DFT results

We ran r2SCAN ΔSCF on r2SCAN+rVV10 geometries on a surface Hf atom (bonded to 4 O and 2 F, and to Cl of the adsorbate; 0.9 Å below the adsorbate-free surface's top heavy atom) beside reacted SiMe3Cl (split into C3H9Si (on O) and Cl (on Hf)) on HfO2(001) (monoclinic, fluorinated, bridging F: 7.6 nm⁻²) (coverage 0.95 per nm²) (remark: its lab check passed, but had no case like this; one of several forms of this termination; the surface is metastable, as it has a lower form; its calibration, in a metal, may not carry over; other products may be lower; less sure for a transition metal in a compound) and found that its Hf 4f7/2 XPS peak position on a binding-energy scale zeroed at the adsorbate-free surface's vacuum level and calibrated with one measured line is 23.06 eV.